Si(110) covered with hydrogen except at the reacting site, band of the Si-H stretch of SiH bonded to Ge and two Si (one mode per cell) at the reacting site after the step SiH2Cl2(g) → SiHCl2* + H* (at two bonded surface atoms (bare Ge and bare Ge)), simulation cell of 1.3 nm² by r2SCAN+rVV10 (remark: the product may have lower forms) → mean length of the stretching bonds 1.492 Å, Cartesian force constant between the bond's two atoms (along the bond) 16.1 eV/Å²
baddeleyite-type hafnium dioxide, Hf-site Mg, direction-averaged, q = -2, n_def = 1e20 cm⁻³, carrier-phonon scattering not included by HSE06 (partly with r2SCAN force constants) + T-matrix and Boltzmann transport (remark: the same calculation in r2SCAN missed its lab check on dopants that give free carriers; the defect's scattering is probably a little low; the host's anharmonic force constants fit less well than usual) → reduction of the lattice thermal conductivity at 300 K 16 %, added thermal resistivity at 300 K 15 m K/kW
polar orthorhombic (Pca21) HfO2 with Y on 12.5% of the cation sites and compensating vacancies on 3.12% of the O sites, (111) film at 0% biaxial strain, one quasi-random Hf28Y4O62 cell by r2SCAN+rVV10 (remark: not checked against measurements) → theoretical band gap (counting any defect levels) 4.27 eV
amorphous InGaZnO4 of low density (5.24 g/cm³), O atom (bonded to 1 In and 3 Zn; 2.69 Å from the defect) at an O vacancy (charge +2; the missing O was bonded to 1 Ga and 2 Zn; nearest metals Zn at 2.1 Å, Zn at 3.1 Å, Zn at 3.3 Å, Zn at 3.4 Å and In at 3.4 Å) by r²SCAN (remark: not checked against measurements; a learned potential made the glass; includes a lasting rearrangement of the glass; without the cell's charged background, about 0.2 eV higher per unit of positive charge; with the core hole its sign may differ) → initial-state O 1s binding-energy shift (relative to its element's mean in the defect-free film) 0.59 eV, initial-state O 1s binding-energy shift (relative to the same atom without the defect) 0.43 eV